Simulation summary

| crystal | space group | functional | strain at the best match to 4H-SiC(0001) that keeps its symmetry [%] | smallest cell that fits 4H-SiC(0001) within 2% [Å²] | strain at the best simple match to 4H-SiC(0001) that keeps its symmetry [%] | strain at the best simple match to 4H-SiC(0001) [%] |
|---|---|---|---|---|---|---|
| rhombohedral Y<sub>5</sub>Zr<sub>3</sub>N<sub>8</sub> | R-3m | DFT-r2SCAN | 8.4 | 156 | 8.4 | 8.4 |
| rhombohedral AlSiP | R3m | DFT-r2SCAN | 7.8 | 156 | 20.2 | 20.2 |